## Ca2PdAg3 in Cm
r2SCAN meta-GGA results
CIE L*: 84
a* (CIELAB colour): 0.00
CIELAB b*: 11
C* value in CIELAB color space: 11

## AuSi in C2/m
r2SCAN meta-GGA results
CIE L*: 75
a* (CIELAB colour): -1
CIELAB b*: -2
C* value in CIELAB color space: 2

## YRhZnGe2 in I-4m2
r2SCAN meta-GGA results
CIE L*: 75
a* (CIELAB colour): 4
CIELAB b*: 5
C* value in CIELAB color space: 6

## Ti6FeS2 in P-62m
r2SCAN meta-GGA results
CIE L*: 80
a* (CIELAB colour): 1
CIELAB b*: 6
C* value in CIELAB color space: 6